We ran ωB97X-D3(BJ) on gaseous MgH(tBu)⁺ (doublet, cation of: (tert-butyl)hydridomagnesium) and found that its center-to-ligand Mg-H separation is 1.658 Å, its center-to-ligand Mg-C separation is 2.238 Å and its C–Mg–H angle is 179 deg.
We ran ωB97X-D3(BJ) on gaseous MgH(tBu)⁻ (doublet, anion of: (tert-butyl)hydridomagnesium) and found that its center-to-ligand Mg-H separation is 1.791 Å, its center-to-ligand Mg-C separation is 2.184 Å and its C–Mg–H angle is 117 deg.